DFT results

1. Ti4FeZn(110) surface in No. 123, 4.2 Å film: DFT (LDA) (remark: doubtful: it includes the strain energy of another functional's geometry) surface energy 2.38 J/m2
2. CsTl2NbTe4 in I-42m, (100) surface, 20.5 Å film: DFT-HSE06 surface energy 0.12 J/m2
3. VW2Cr3(110) surface in No. 123, 8.4 Å film: HISS (remark: doubtful: it includes the strain energy of another functional's geometry) surface energy 3.91 J/m2
4. YZn4Ga2(110) surface in No. 65, 3.9 Å film: DFT (LDA) (remark: doubtful: it includes the strain energy of another functional's geometry) surface energy 1.61 J/m2
5. CoTi2Ge2(100) surface in No. 127, 12.1 Å film: DFT-PBEsol surface energy 2.02 J/m2
6. SrRhGa in P4/nmm, (100) surface, 17.4 Å film: DFT-PBEsol surface energy 1.05 J/m2
7. BaTiPt in P4/nmm, (101) surface, 11.6 Å film: PET-MAD-S 1.6 (machine-learned potential) surface energy 1.01 J/m2
8. ScO (scandium monoxide) in No. 166, (10-10) surface plane, 9.5 Å film: r2SCAN+D3(BJ) surface energy 1.51 J/m2
9. lanthanum ytterbium oxide perovskite(100) surface, 6.0 Å film: DFT-PBEsol surface energy 1.06 J/m2
10. MgCd2S3(100) surface in No. 36, 6.1 Å film: DFT-HSE06 surface energy 0.42 J/m2
11. Ti5Te4(101) surface in No. 87, 3.4 Å film: DFT-r2SCAN surface energy 1.01 J/m2
12. CsZnInP2(010) surface in No. 12, 4.2 Å film: BEEF-vdW (remark: doubtful: it includes the strain energy of another functional's geometry) surface energy 0.38 J/m2
13. ordered HgS0.4Te0.6(100) surface in No. 119, 4.4 Å film: rMS-RPBEl (remark: doubtful: it includes the strain energy of another functional's geometry) surface energy -0.01 J/m2
14. Sr2SiO4 (strontium orthosilicate) in No. 70, (001) surface plane, 12.9 Å film: DFT-PBEsol surface energy 0.74 J/m2
15. TiPt(001) surface in No. 62, 5.4 Å film: TM (remark: doubtful: it includes the strain energy of another functional's geometry) surface energy 2.38 J/m2
16. La2Au in Pnma, (001) surface, 14.1 Å film: PET-OMAD-S (machine-learned potential) surface energy 0.77 J/m2
17. Au3Bi5Sb(10-10) surface in No. 157, 17.6 Å film: optPBE-vdW (remark: doubtful: it includes the strain energy of another functional's geometry) surface energy 0.51 J/m2
18. Rb5AgAs2 in R-3m, (11-20) surface, 8.9 Å film: DFT (LDA) (remark: doubtful: it includes the strain energy of another functional's geometry) surface energy 0.37 J/m2
19. RbRuF6 (rubidium hexafluororuthenate(V)) in No. 166, (11-20) surface plane, 7.8 Å film: DFT-PBEsol surface energy 0.07 J/m2
20. ordered InSe0.5S0.5(100) surface in No. 10, 18.5 Å film: DFT-HSE06 (remark: doubtful: it includes the strain energy of another functional's geometry) surface energy 0.75 J/m2
21. SrGa6(101) surface in No. 125, 9.5 Å film: DFT-r2SCAN (remark: doubtful: the cells may differ in a second way, such as a distortion that only some of them made, so their differences needn't come from the stated change) surface energy 0.91 J/m2
22. NbNi2(100) surface in No. 63, 7.8 Å film: DFT-HSE06 (remark: doubtful: it includes the strain energy of another functional's geometry) surface energy 2.64 J/m2
23. AgSn2Bi(001) surface in No. 63, 4.3 Å film: DFT (LDA) (remark: doubtful: it includes the strain energy of another functional's geometry) surface energy 0.63 J/m2
24. Co5Pt6Cu(010) surface in No. 65, 5.7 Å film: DFT-r2SCAN surface energy 2.16 J/m2